First-principles data

- PtTa₂Te₃Se₃ [#8]: rVV10 average volume per atom 25.7 Å3/atom